r2SCAN+rVV10, quasi-harmonic to first order gives AgIn3P2Se2 in P-4m2 an average linear CTE at 300 K (r2SCAN) of 2.3 10⁻⁶/K, an average linear thermal expansion coefficient from 300 to 1000 K calculated with r2SCAN of 2.8 10⁻⁶/K, a Grüneisen γ (300 K, r²SCAN) of 0.29 and a r2SCAN thermal pressure coefficient at 300 K of 0.42 MPa/K. r2SCAN, quasi-harmonic to first order predicts that YB4 in P4/mbm has an average linear CTE at 300 K (r2SCAN) of 5.5 10⁻⁶/K, an average linear thermal expansion coefficient from 300 to 1000 K calculated with r2SCAN of 7.6 10⁻⁶/K, a Grüneisen γ (300 K, r²SCAN) of 1.25 and a r2SCAN thermal pressure coefficient at 300 K of 2.93 MPa/K. In experiments on it, the linear thermal expansion coefficient is 7.68 10⁻⁶/K (293 to 1273 K). r2SCAN, quasi-harmonic to first order gives Cr4GeSe8 in F-43m an average linear CTE at 300 K (r2SCAN) of 11.0 10⁻⁶/K, an average linear thermal expansion coefficient from 300 to 1000 K calculated with r2SCAN of 11.5 10⁻⁶/K, a Grüneisen γ (300 K, r²SCAN) of 0.988 and a r2SCAN thermal pressure coefficient at 300 K of 1.73 MPa/K. r2SCAN, quasi-harmonic to first order predicts that CrGeO4 in I4_1md has an average linear CTE at 300 K (r2SCAN) of 5.7 10⁻⁶/K, an average linear thermal expansion coefficient from 300 to 1000 K calculated with r2SCAN of 7.5 10⁻⁶/K, a Grüneisen γ (300 K, r²SCAN) of 1.36 and a r2SCAN thermal pressure coefficient at 300 K of 4.21 MPa/K.